{"compound": "AlSiP", "space_group": "R3m, #160", "system": "+2.25% (11-20) biaxial strain", "method": "r²SCAN", "volume [Å³/atom]": 21}
{"compound": "NbWAlCu", "space_group": "Pmm2, #25", "method": "r²SCAN+SOC", "volume [Å³/atom]": 15}
{"compound": "IrAuSn4", "space_group": "P4/mmm, #123", "method": "r²SCAN-L", "volume [Å³/atom]": 24}
{"compound": "Cu2ZnSiSe2Te2", "space_group": "Fmm2", "system": "-2% uniaxial strain along [001]", "method": "r²SCAN", "volume [Å³/atom]": 24}
{"compound": "HgAuBi2As2", "space_group": "Pm, #6", "method": "PET-OMat-S (machine-learned potential)", "volume [Å³/atom]": 27}
{"compound": "LiLa2FeO6", "space_group": "R-3, #148", "method": "GGA-PBEsol", "remark": "not the ground state", "volume [Å³/atom]": 11}
{"compound": "dihafnium sulfide (Hf2S)", "space_group": "P63/mmc, #194", "system": "+0.75% (0001) biaxial strain", "method": "HSE", "volume [Å³/atom]": 20}
{"compound": "CsH2I", "space_group": "Pmmn", "method": "r²SCAN", "volume [Å³/atom]": 32}
{"compound": "BaSrCuGa", "space_group": "R3m, #160", "method": "r²SCAN+rVV10", "volume [Å³/atom]": 35}
{"compound": "Bi5SbWO12", "space_group": "P1, #1", "method": "r²SCAN", "volume [Å³/atom]": 16}
{"compound": "Pb2MgSnSe4", "space_group": "P2/m, #10", "method": "PET-OMAD-S (machine-learned potential)", "volume [Å³/atom]": 26}
{"compound": "K2GaAlO4", "space_group": "I-4, #82", "method": "DFT-LDA", "volume [Å³/atom]": 14}
{"compound": "B2Ga4As3Sb3", "space_group": "P3m1, #156", "method": "GGA-PBEsol", "volume [Å³/atom]": 22}
{"compound": "ordered PtSe0.5S0.5", "space_group": "Fmmm, #69", "method": "GGA-PBEsol", "volume [Å³/atom]": 20}
{"compound": "Mo3Ni", "space_group": "Pm-3n, #223", "method": "HISS", "volume [Å³/atom]": 14}
{"compound": "MgZn2Hg3S5Se", "space_group": "Cm, #8", "method": "r²SCAN", "volume [Å³/atom]": 24}